According to PBEsol+DMFT, L12 Ni₃Ge (Pm-3m) has a largest long-lived d-shell local moment in the paramagnetic state of 0.081 Bohr magnetons, a largest instantaneous d-electron local moment of 1.005 Bohr magnetons and a quasiparticle mass enhancement of 1.551.
According to DFT-HSE06, the (10-10) surface of IrAl₆Si₂ (P-62m) (d_slab = 17.3 Å) (remark: doubtful: it includes the strain energy of another functional's geometry) has a γ_surf of 0.89 J/m^2.
At the rev-vdW-DF2 level, the (001) surface of Au3Sn2Ge2 (C2/m) (12.5 Å film) shows a calculated E_gap of 0.00 eV.
At the DFT-PBEsol level, the (001) surface of UPb2TeO8 (P21/c) (11.9 Å film) shows a γ_surf of 0.60 J/m^2.
According to MS1, the (11-20) surface of RbCeSe₂ (R-3m) (d_slab = 4.3 Å) has a calculated E_gap of 0.76 eV.
At the MACE-MPA-0 (machine-learned potential) level, Ti₂CSb (P6₃/mmc) shows an average volume per atom of 15.0 Å³/atom.
At the DFT-r2SCAN level, Hg substituting for Ga in Ir7Ga (Fm-3m) (1 in 4) shows a substitution energy E_sub of 2.60 eV.
At the DFT-r2SCAN level, the (0001) surface of La2O3 (R-3c) (7.7 Å film) shows a γ_surf of 1.07 J/m^2.
Experimentally, CsK2Sb (Fm-3m) has a band gap of 1.0 eV. According to DSH, cubic CsK₂Sb has a calculated widest gap in the density of states around E_F of 1.825 eV and a calculated electronic gap between occupied and empty levels of 1.825 eV.
According to rSCAN, LaCdGa₂Al₄ (P4/mmm) has a N(E) within ~0.4 eV of E_F of 0.337 states/eV per atom.
At the DFT-r2SCAN level, Sb substituting for Se (site 2 of 3) in a sheet of CuNb2Se6 (1 in 18) shows an a of 3.427 Å, a unit cell dimension b of 18.69 Å, a height difference Δz between the highest and lowest atoms of 4.175 Å, a ⟨d_NN⟩ (dopant site, 3-fold coordination) of 2.766 Å and a change in the in-plane area per atom of 0.218 %.
At the DFT (LDA) level, the (1 0 0) surface of ordered In₀.₆Ga₀.₄P (C2) (d_slab = 18.0 Å) shows an electron affinity χ of 3.71 eV.
According to DFT-PBEsol, FeNi₅B₄ (C2/m) has a N(E) within ~0.4 eV of E_F of 0.543 states/eV per atom, a spin polarization near the Fermi level of -14.95 % and a largest single-site spin moment (m_max) of 1.570 Bohr magnetons.
At the DFT-PBEsol level, the (001) surface of Cu3ZnAl2 (Imma) (12.5 Å film) shows a γ_surf of 1.16 J/m^2.
At the DFT-HSE06 level, the (1 0 0) surface of K₂SnBr₄ (C2/m) (d_slab = 6.2 Å) shows a calculated E_gap of 3.51 eV.
At the vdW-DF2 level, a neutral Y monovacancy (VY) (17-fold site) in Y₃Zn₉Al₂ (C2/m) (cell size N_atoms = 28) shows a N(E) within ~0.4 eV of E_F of 0.520 states/eV per atom.
At the MACE-MPA-0 (machine-learned potential) level, La₂YLuO₆ (R3) shows a VRH shear modulus G of 49.38 GPa, a Young's modulus E in the Hill approximation of 130.1 GPa, a highest Gamma-point phonon wavenumber of the calculated cell of 536.0 cm^-1, an excess enthalpy over a mechanical mixture of R-3 LaLuO₃ and R-3 LaYO₃ of 1.323 meV per atom, an isotropic Poisson ratio (VRH) of 0.318 and a longitudinal sound speed in the polycrystalline material of 5.275 km s⁻¹.
According to DFT-PBEsol, In8Ga (I4/mmm) (remark: doubtful) has a N(E) within ~0.4 eV of E_F of 0.399 states/eV per atom.
At the OFR2 level, a neutral Ta monovacancy (VTa) in Ta₂Ru₃ (I4/mmm) (25-atom host supercell, Ru-rich regime) (remark: doubtful: it includes the strain energy of another functional's geometry) shows a ΔE_f of 2.53 eV.
According to DFT-PBEsol, the (0 1 0) surface of PtSTe (P2₁/m) (d_slab = 13.6 Å) has an average nearest-neighbor distance of 2.432 Å, a film thickness measured between the outermost atomic centers of 11.59 Å and a minimum atomic pair distance r_min of 2.275 Å.
According to DFT-PBEsol, a substitutional Ru impurity at the Rh site (RuRh) in half-Heusler ScRhTe (site fraction 1/8) has a substitution energy E_sub of 1.29 eV.
According to HISS, the (1 1 0) surface of ordered Cd₀.₅Hg₀.₅S (I-42d) (d_slab = 6.2 Å) has an electron affinity χ of 3.99 eV.
According to MACE-MPA-0 (machine-learned potential), ordered In₀.₄Ga₀.₆P₀.₈As₀.₂ (Imm2) (remark: without LO-TO splitting) has a highest Γ-point phonon frequency of 344 cm^-1.
At the r2SCAN+D3(BJ) level, a substitutional Se impurity at the O site (SeO) (5-fold site) in Ti₄O₅ (I4/m) (site fraction 1/20) shows a N(E) within ~0.4 eV of E_F of 0.459 states/eV per atom.
According to r2SCAN+rVV10, KCrSeTe (R3m) has a directional harmonic mean hole mass ⟨1/m_h*⟩⁻¹ of 0.440 m_e and a largest single-site spin moment (m_max) of 3.239 Bohr magnetons.
At the DFT-PBEsol level, a substitutional Nb impurity at the Ta site (NbTa) in Ti₃TaC₂N₂ (R-3m) (site fraction 1/4) shows a substitution energy E_sub of 0.18 eV.
At the MACE-MPA-0 (machine-learned potential) level, a neutral Ru monovacancy (VRu) (next to 2 Mo, 5 Ru, 2 Ta and 4 W) in Ta₂W₂MoRu₅ (P2/m) (30-atom simulation cell, with respect to the elemental phases) shows a ΔE_f of 2.03 eV.
At the rMS-RPBEl level, a substitutional Pb impurity at the In site (PbIn) in Ti₂NbIn (Fm-3m) (site fraction 1/8) (remark: doubtful: it includes the strain energy of another functional's geometry) shows a substitution energy E_sub of 0.26 eV.
At the DFT-PBEsol level, Ti₁₆Cu₂Ag₉ (C2/m) (dopants far apart) shows a N(E) within ~0.4 eV of E_F of 0.888 states/eV per atom and a binding energy E_b of the defect pair (negative for attraction) of 0.062 eV.
At the mTASK level, the (001) surface of ZnSi2O5 (Cmcm) (14.6 Å film) shows an electron affinity χ of 2.00 eV.
At the DFT-PBEsol level, the (10-10) surface of Au₇Cu₂ (P-62m) (d_slab = 20.0 Å) shows a N(E) within ~0.2 eV of E_F of 0.280 states/eV per atom.
According to DFT-PBEsol, a neutral Ag monovacancy (VAg) in Ca₃PdAg₂ (P4/mmm) (24-atom simulation cell, with respect to the elemental phases) has a ΔE_f of 0.72 eV.